DFT results

formula & system & theory & remark & result \\
\hline
mono-Cl-terminated Si(100)-(2×1) (one Cl bonded to each dimer atom) & etch step Cl2(g) → Cl (near the surface, with no covalent bond to it) + Cl (on a further Si), with none of the surface's bonds parted (the first reaction of Cl2 near the Si-Ge back bond of (*Ge)SiCl3; once the site has reacted with 2 Cl2; Ge in place of three of the site's Si neighbours), 1.18 nm² cell & r²SCAN+rVV10 & includes the strain of a crowded layer; the product is barely a minimum & ZPE correction to the reaction energy (separated reactants → product) 0.01 eV \\
Ti(0001) with 0.8 Cl per nm² on its terrace & etch step *Ti + *Cl → TiCl(g) (the Ti is an adatom, and takes Cl from the terrace), 1.19 nm² cell & r²SCAN+rVV10 & r2SCAN+rVV10's magnetism here may be an artefact; the open-shell product is less sure & ZPVE correction to the reaction energy to the isolated products -0.04 eV \\
otherwise H-covered 4H-SiC(000-1) with bilayer steps & reaction SiH2(g) → SiH2* (addition to dangling bonds; one Si atom bonds to the bare site) at a bare Si atom at a step's edge, a neighbouring Si bears H, 2.62 nm² cell & r²SCAN+rVV10 & a structure isn't fully relaxed & ZPE correction to the reaction energy, separated reactants → product 0.12 eV \\
Si(001) 2×1 surface with the first layer replaced by Ge, without co-adsorbates & reaction SiH2* → SiH* + H* (decomposition of an adsorbed fragment; the group's H moves to a surface Ge atom that is two bonds from its site) bridging the two atoms of one dimer (Ge and Ge), 2.36 nm² cell & r²SCAN+rVV10 & the path was followed in a higher electronic state & zero-point correction to ΔE$_{rxn}$ -0.03 eV \\
ZrO$_2$ (amorphous) & reaction Zr-O + HCl → Zr-Cl + H-O of one molecule with one Zr-O bond, at one 2.05 Å bond picked as typical, with the attacked Zr bonded to 7 O, and the leaving O to 3 Zr at angles of 98° and 140° to the bond & r²SCAN+rVV10 & a learned potential made the glass; other bonds change too; the molecule falls apart with no barrier; the attacked bond doesn't fully break; includes a lasting rearrangement of the glass & zero-point energy correction to the reaction energy (relative to the free gas and the empty glass) 0.17 eV \\
OH-covered a-SiO$_2$ with 4.1 OH nm⁻² & reaction O-H* + O-Si(nPr)(OMe)2* → (O)2Si(nPr)(OMe)* + MeOH (later ligand exchange; following O-H* + Si(nPr)(OMe)3 → O-Si(nPr)(OMe)2* + MeOH; the grafted Si is bonded to one O of the surface), 1.45 nm² cell & r²SCAN+rVV10 & one patch of a glass that a learned potential made & zero-point correction to ΔE$_{rxn}$, to the separated products -0.04 eV \\
Ge(100)-(2×1), with one Br on each dimer atom & etch step (*Ge)2(*GeBr)GeBr → the surface without it + GeBr2(g) (GeBr2 leaving, with its neighbour's Br), 1.28 nm² cell & r²SCAN+rVV10 & for the first to leave a perfect terrace & ZPVE correction to the reaction energy to the isolated products -0.08 eV \\
a-SiOₓ (x = 1.75, Si$_{40}$O$_{70}$ model) & reaction Si-O + HF → Si-F + H-O of one molecule with one Si-O bond, at one 1.62 Å bond picked as typical, with the attacked Si bonded to 4 O, and the leaving O to 2 Si at an angle of 135° to the bond & r²SCAN+rVV10 & the glass is a bond-switching model; the attacked bond doesn't fully break & zero-point energy correction to the reaction energy (relative to the free gas and the empty glass) 0.12 eV \\
Pt(111) with 0.9×10¹⁴ cm⁻² Br adsorbed on the terrace & etch step *Pt + *Br → PtBr(g) (the Pt is an adatom, and takes Br from the terrace), 1.07 nm² cell & r²SCAN+rVV10 & another form of the site takes a further ligand with no barrier; its electronic state is in doubt; the open-shell product is less sure & ZPVE correction to the reaction energy to the isolated products -0.03 eV \\
H-terminated Si(001)-(2×1) with one subsurface Sb atom directly below the reaction site & reaction H* + H* → H2(g) (recombinative desorption) at the two atoms of one dimer (Si-H and Si-H), 2.36 nm² cell & r²SCAN+rVV10 & - & zero-point correction to ΔE$_{rxn}$, to the separated products -0.15 eV \\
bare β-Si3N4(0001) & reaction InMe3 → InMe2* + Me* (dissociative adsorption), 1.50 nm² cell & r²SCAN+rVV10 & other bonds change too & zero-point correction to the reaction energy (from the separated reactants to the product) 0.15 eV \\
aminated monoclinic HfO2(001), with 3.8 bridging NH2 and 3.8 bridging OH per nm² & etch step HCl(g) → Cl (on 1 Hf) + H (on 1 O) (HCl splitting its H-Cl bond, starting over Hf and O), 1.06 nm² cell & r²SCAN+rVV10 & the surface is metastable, as it has a lower form & ZPE correction to the reaction energy (separated reactants → product) 0.15 eV \\
H-covered AlN(0001) & reaction Ga(CH3)3(g) + H* → Ga(CH3)2* + CH4(g) (exchange with a surface group; the molecule's C atom bonds to the surface group's H atom, and the rest of the molecule stays on the surface) at a surface Al atom, H on three top atoms in four, 1.00 nm² cell & r²SCAN+rVV10 & other bonds change too; the product isn't quite the equation's & ZPE correction to the reaction energy, separated reactants → separated products 0.08 eV \\
clean (110) surface of GaAs & reaction Ga(CH3)3(g) → Ga(CH3)2* + CH3* (dissociative adsorption; Ga(CH3)2 goes to the As atom and CH3 to the Ga atom) at two bonded surface atoms (bare Ga and bare As), 1.35 nm² cell & r²SCAN+rVV10 & - & ZPE correction to the reaction energy, separated reactants → product 0.06 eV \\
bare α-Al2O3(0001) & reaction HfCl3* → HfCl2* + Cl* (further dissociation; following HfCl4 → HfCl3* + Cl*; the grafted Hf is bonded to three O of the surface), 1.37 nm² cell & r²SCAN+rVV10 & the initial surface has a lower form & zero-point correction to ΔE$_{rxn}$ 0.00 eV \\
amorphous Si$_{28}$B$_6$P$_4$O$_{75}$ (BPSG, 3 B : 2 P : 14 Si) & reaction P-O + H2 → P-H + H-O of one molecule with one P-O bond, at one 1.58 Å bond picked for a low transition state, with the attacked P bonded to 4 O, and the leaving O to 1 P and 1 Si at an angle of 122° to the bond & r²SCAN+rVV10 & the glass is a bond-switching model; includes a settling of the glass itself & zero-point energy correction to the reaction energy (relative to the free gas and the empty glass) 0.28 eV \\
hydrogenated amorphous silicon carbide (SiC:H) with 42% H (modelled as Si40C44H60) & reaction Si-C + NH3 → Si-NH2 + H-C of one molecule with one Si-C bond, at one 1.91 Å bond picked as typical, with the attacked Si bonded to 4 C, and the leaving C to 1 H and 3 Si at angles of 107°, 111° and 115° to the bond & r²SCAN+rVV10 & the glass is a bond-switching model; other bonds change too & zero-point energy correction to the reaction energy (relative to the free gas and the empty glass) 0.19 eV \\
amorphous Hf2Si2O5N2 & reaction Si-O + HF → Si-F + H-O of one molecule with one Si-O bond, at one 1.59 Å bond picked as typical, with the attacked Si bonded to 2 O and 2 N, and the leaving O to 1 Si and 1 Hf at an angle of 171° to the bond & r²SCAN+rVV10 & a learned potential made the glass; other bonds change too; the attacked bond doesn't fully break & zero-point energy correction to the reaction energy (relative to the free gas and the empty glass) 0.12 eV \\
CuCl$_2$ (001) surface & ligand transfer Cl* + Zn(C2H5)2 → C2H5* + ZnCl(C2H5), which hands C2H5 to a top Cu atom (originally bonded to 4 Cl), 1.67 nm² cell & r²SCAN+rVV10 & a lower magnetic state may exist; the product has a lower form & ZPE correction to the reaction energy (separated reactants → separated products) 0.01 eV \\
hydrogenated amorphous silicon carbonitride (SiCN:H) with 39% H (modelled as Si36N22C28H54) & reaction Si-H + H2 → Si-H + H2 of one molecule with one Si-H bond, at one 1.49 Å bond picked for a low transition state, with the attacked Si bonded to 1 H, 2 N and 1 C, and the leaving H to 1 Si & r²SCAN+rVV10 & the glass is a bond-switching model; an exchange, so it measures only a rearrangement of the glass & zero-point contribution to the reaction energy (referenced to the isolated molecule and the empty glass, by-product in the gas phase) 0.00 eV \\
Mo(110) with 0.9 F per nm² on its terrace & etch step *MoF + *F → MoF2(g) (the Mo is an adatom, and takes F from the terrace), 1.12 nm² cell & r²SCAN+rVV10 & the open-shell product is less sure & ZPVE correction to the reaction energy to the isolated products -0.04 eV \\
W(110) with 0.9×10¹⁴ cm⁻² Cl adsorbed on the terrace & etch step *WO + *Cl → WOCl(g) (the W is an adatom, and takes Cl from the terrace), 1.13 nm² cell & r²SCAN+rVV10 & the open-shell product is less sure & ZPVE correction to the reaction energy to the isolated products -0.05 eV \\